TiSi2 in No. 70, interstitial phosphorus, another low site, P takes a site of Si and pushes that atom out, P next to 5 Si and 5 Ti, host Si displaced off the lattice sites, 0.21 Å from the nearest ideal Si site by r2SCAN (remark: rough, from a coarse k-mesh) → relaxation volume 16.3 Å³
InGaZnO4 in No. 10, interstitial platinum, no cation disorder, lowest-energy geometry found on the diffusion pathway by PBEsol (remark: a rival form or path lies close; not checked against measurements) → relaxation volume (charge +2, Fermi level at the valence band top) 24.8 Å³, relaxation volume (charge +2, Fermi level at the conduction band bottom) 31.5 Å³